Simulation summary

compound  system  method  remark  result
bilayer of HfSSe (S-Hf-Se from the bottom) on HfSSe (Se-Hf-S from the bottom) in AcB CaB stacking  sites lettered from the bottom, anions in capitals  optB86b-vdW  not checked against measurements; sensitive to the choice of valence shells  interlayer spacing between the facing atomic planes 3.030 Å
a parallel bilayer of WGe2N4 in AbBcBbA BcCaCcB stacking  sites lettered from the bottom, anions in capitals  rev-vdW-DF2  not checked against measurements  interlayer spacing between the facing atomic planes 2.888 Å; electrostatic potential step (vacuum above minus below) 109.2 mV; interlayer shear mode of rigid layers 14.2 cm-1; interlayer breathing mode of rigid layers 23.6 cm-1; mean electrostatic potential at the upper layer's atoms minus the lower's 107.6 mV